First-principles data

| crystal | symmetry | case | functional | theoretical min. direct gap [eV] |
|---|---|---|---|---|
| InAl3O6 | R3 | +1.5% biaxial strain in the (11-20) plane | HSE06@PBE | 5.333 |